DFT results

K2O6BrCl (No. 8)
functional: PBEsol
average nearest-neighbor distance at the 19-coordinate K site: 3.360 Å